DFT results

amorphous phase of In-Ga-Zn-O with 3:2:1 cation stoichiometry, O atom (bonded to 2 In, 1 Ga and 1 Zn at 1.99 to 2.30 Å), defect-free, melt-quenched sample 3 | r2SCAN with semicore states (remark: such values missed their lab check; a learned potential made the glass) | C_Q (e²qQ/h) of ¹⁷O 2.55 MHz
monoclinic hafnium dioxide (P2_1/c, monoclinic), vacancy–strontium defect pair (V_O–Sr_Hf), O site in a shell of 3 Hf, mean radius 2.08 Å, charge states +2 and +1 with net moments of 0 μB and 1 μB respectively, the +2 state being metastable | HISS (remark: may be a broken-symmetry spin state; one charge is never the lowest (negative U); such values missed their lab check) | photon energy of vertical emission on electron capture at charge +2, if radiative 4.18 eV